First-principles data

Task: estimate the Boltzmann equation in r²SCAN+U result for NaNi2O4 (space group Pmmn, No. 59) (remark: without scattering by spins).
Answer: ratio of the lattice thermal conductivity in r2SCAN+U at 300 K in the best direction to that in the worst 7.3, lattice thermal conductivity in r2SCAN+U at 300 K in the worst direction 2.62 W/(m K) and mean lattice thermal conductivity at 300 K by the Boltzmann equation in r2SCAN+U 11.49 W/(m K)

Q: What does Boltzmann equation in r²SCAN+U give for Ni9O14 (space group R3, No. 146) (remark: without scattering by electrons or spins; metallic, and in good metals electrons carry most of the heat; the lattice part leaves out scattering by electrons, so may be too high)?
A: The ratio of the lattice thermal conductivity in r2SCAN+U at 300 K in the best direction to that in the worst is 1.2, the lattice thermal conductivity in r2SCAN+U at 300 K in the worst direction is 13.96 W/(m K) and the mean lattice thermal conductivity at 300 K by the Boltzmann equation in r2SCAN+U is 15.66 W/(m K).